1. clean (110) facet of Mo, reaction Mo(cht)(CO)3 → Mo(cht)(CO)2* + CO* (Mo(cht)(CO)3 = tricarbonyl(cycloheptatriene)molybdenum) at a full inhibitor layer of pyridine (bound by pyridine → C5H4N* + ½ H2; 4.6 per nm²), 1.54 nm² cell: rev-vdW-DF2//r2SCAN+rVV10 (remark: not checked against measurements; a spectator ligand has slipped on or left its metal; the inhibitors move aside, over an unknown barrier) reaction energy before product desorption, relative to the separated reactants -0.49 eV
2. amorphous La2Si2O7, reaction Si-O + H2O → Si-OH + H-O of one molecule with one Si-O bond, at one 1.6 Å bond picked as typical, with the attacked Si bonded to 4 O, and the leaving O to 1 Si and 2 La at angles of 124° and 134° to the bond: r2SCAN on r2SCAN+rVV10 geometries (remark: the same calculation in r2SCAN+rVV10 missed its lab check on reaction energies; a learned potential made the glass; other bonds change too; the search is unsure in glasses with a metal) energy of the product minus that of the free molecule plus the empty glass 0.48 eV
3. fluorinated α-Al2O3 (0001) surface with an F coverage of 15.3 nm⁻², ligand transfer F* + BBr3 → Br* + BFBr2, which hands Br to a top Al atom (originally bonded to 3 O and 3 F), 1.37 nm² cell: RPBE//r2SCAN+rVV10 (remark: not checked against measurements; a surface atom is also pulled from its site) final-state energy before desorption, relative to the separated reactants 1.66 eV
4. the reaction CH3CH* + O* → CH3C* + OH* on Co(0001): r2SCAN+rVV10//rev-vdW-DF2 (remark: not checked against measurements) reaction energy at infinite separation of the adsorbed species -0.36 eV
5. Ru(0001)-mediated dissociation AlH(N(CH3)3)_ad → Al(N(CH3)3)_ad + H_ad: RPBE//rev-vdW-DF2 (remark: this method puts whole depositions too far uphill) reaction energy at infinite separation of the adsorbed species -0.05 eV
6. reaction Ni(iPr-dad)2* → Ni(CH3CH(CH3)NCHCHNC(CH3)CH3)(iPr-dad)* + H* on Ni/Si-terminated NiSi(111), iPr-dad: 1,4-diisopropyl-1,4-diazabutadiene: optB88-vdW//rev-vdW-DF2 (remark: this method puts whole depositions too far uphill) reaction energy at infinite separation of the adsorbed species -2.48 eV
7. the reaction Al(CH3CH(CH2)CH3)(CH3CH(CH3)O)* → Al(CH3CH(CH3)O)* + CH3CH(CH2)CH3* on Al-terminated Al3Ti(110): r2SCAN+rVV10//rev-vdW-DF2 (remark: this method puts whole depositions too far uphill) reaction energy at infinite separation of the adsorbed species 1.07 eV
8. amorphous SiBCN (hydrogen content 8 at.%, cell composition Si28B24N54C8H10), reaction B-C + NH3 → B-NH2 + H-C of one molecule with one B-C bond, at one 1.72 Å bond picked for a low transition state, with the attacked B bonded to 1 N and 2 C, and the leaving C to 4 B at angles of 87°, 109° and 119° to the bond: PBE0-D3(BJ) on r2SCAN+rVV10 geometries (remark: the same calculation in r2SCAN+rVV10 missed its lab check on reaction energies; the glass is a bond-switching model; this glass's gap and easiest reactions may be those of defects) energy of the product minus that of the free molecule plus the empty glass -1.54 eV
9. Al(C2H5)3Br(ads) + TiBr3(ads) → Al(C2H5)2Br(ads) + Ti(C2H5)Br3(ads) on Al-terminated γ-TiAl(110): rev-vdW-DF2 (remark: this method puts whole depositions too far uphill) reaction energy at infinite separation of the adsorbed species -0.76 eV
10. α-cristobalite SiO2(101) with 4.9 single silanols per nm², reaction O-SiH(NMe2)2* + H2O → O-SiH(NMe2)(OH)* + HNMe2 (co-reactant's ligand exchange; following O-H* + SiH(NMe2)3 → O-SiH(NMe2)2* + HNMe2; the grafted Si is bonded to one O of the surface), 1.63 nm² cell: ωB97M-V//r2SCAN+rVV10 with a CCSD(T) cluster correction (remark: not checked against measurements; other bonds change too; the by-product is still bonded) product-complex energy relative to the separated reactants (products adsorbed, not yet desorbed) -0.34 eV, E_des of the gaseous product -0.04 eV
11. surface reaction CH3C(CH2)CH3_ads → CH3C(CH)CH3_ads + H_ads on single-crystal Cu(111): r2SCAN+rVV10//rev-vdW-DF2 (remark: not checked against measurements) reaction energy at infinite separation of the adsorbed species 0.47 eV
12. the reaction Al(CH3)Br* → Al(CH3)* + Br* on W(110): optB88-vdW//rev-vdW-DF2 (remark: this method puts whole depositions too far uphill; a bond is so stretched that an adsorbate may be little more than its pieces) reaction energy at infinite separation of the adsorbed species -0.34 eV
13. O-Ru(EtCp)* on amorphous HfO2 (6.7 OH nm⁻²) formed from Ru(EtCp)2 and O-H* by EtCpH elimination, reaction Ru(EtCp)* + H2 → RuH* + EtCpH, 1.19 nm² cell: HSE06-D3(BJ)//r2SCAN+rVV10 (remark: not checked against measurements; one patch of a glass that a learned potential made; other bonds change too) reaction energy to the fully separated products, referenced to the separated reactants 2.62 eV
14. Ir(C2H4)* decomposition to Ir* + C2H4* on Ir(111) in the presence of 3.9 preadsorbed I per nm², 1.03 nm² cell: r2SCAN+rVV10//rev-vdW-DF2 (remark: this method puts whole depositions too far uphill) reaction energy at infinite separation of the adsorbed species 0.60 eV
15. reaction Mo(NH3)(Cp)* → Mo(Cp)* + NH3* on Mo/N-terminated β-Mo2N(001): RPBE//rev-vdW-DF2 (remark: this method puts whole depositions too far uphill; the program warned about an electronic state) reaction energy at infinite separation of the adsorbed species -0.98 eV
16. the reaction Pt(CH2)* → Pt* + CH2* on Pt(111): RPBE//rev-vdW-DF2 (remark: this method puts whole depositions too far uphill) reaction energy at infinite separation of the adsorbed species 0.33 eV
17. C2H5 + O → CH3CH + OH reaction with all species adsorbed on Rh(211): RPBE//rev-vdW-DF2 (remark: not checked against measurements) reaction energy at infinite separation of the adsorbed species -0.30 eV
18. a-SiOC (9 at.% C, H-free, Si42C10O64 supercell), reaction Si-O + NH3 → Si-NH2 + H-O of one molecule with one Si-O bond, lowest found in a search over such bonds: rev-vdW-DF2 on r2SCAN+rVV10 geometries (remark: the same calculation in r2SCAN+rVV10 missed its lab check on reaction energies; the glass is a bond-switching model) energy of the product minus that of the free molecule plus the empty glass -0.77 eV
19. the reaction CHNCC* → CCNC* + H* on Al/Co-terminated CoAl(110): optB88-vdW//rev-vdW-DF2 (remark: not checked against measurements) reaction energy at infinite separation of the adsorbed species -0.11 eV
20. the reaction Ti(N(CH3)2)2Cl2* → Ti(N(CH3)2)Cl2* + N(CH3)2* on Si-terminated C54-TiSi2(111) precovered with 17.6 Si per nm², 1.36 nm² cell: r2SCAN+rVV10//rev-vdW-DF2 (remark: this method puts whole depositions too far uphill; the surface itself rearranges; the layer rearranges into a lower form than its reference; the layer has a lower arrangement that the search missed; the search may have missed a lower arrangement of the layer) reaction energy at infinite separation of the adsorbed species -1.66 eV
21. Si(100)-(2×1), with one H on each dimer atom, reaction Si-H* + MoCl5 → Si-Cl* + MoHCl4, 1.18 nm² cell: rev-vdW-DF2//r2SCAN+rVV10 (remark: not checked against measurements) reaction energy before product desorption, relative to the separated reactants -0.53 eV, reaction energy to the fully separated products, referenced to the separated reactants -0.14 eV, product desorption energy 0.39 eV
22. the reaction Al(CH3CH(CH2)CH3)2(N(CH3)2)* → Al(CH3CH(CH2)CH3)2* + N(CH3)2* on Al/Sc-terminated Al3Sc(111): optB88-vdW//rev-vdW-DF2 (remark: this method puts whole depositions too far uphill) reaction energy at infinite separation of the adsorbed species 0.19 eV
23. hydrogenated amorphous silicon nitride (SiN:H) with 20% H (modelled as Si44N62H26), reaction Si-H + H2O → Si-OH + H2 of one molecule with one Si-H bond, mean over 3 typical bonds: rev-vdW-DF2 on r2SCAN+rVV10 geometries (remark: the same calculation in r2SCAN+rVV10 missed its lab check on reaction energies; the glass is a bond-switching model) ΔE_rxn (vs. free molecule + empty glass, by-product removed to the gas phase, negative = favourable) -1.01 eV
24. reaction Al(CH3CH(CH2)CH3)2(iPr-amd)* → Al(CH3CH(CH2)CH3)2* + iPr-amd* on Al/Ni-terminated NiAl(110), iPr-amd: N,N'-diisopropylacetamidinate: rev-vdW-DF2 (remark: this method puts whole depositions too far uphill) reaction energy at infinite separation of the adsorbed species -0.31 eV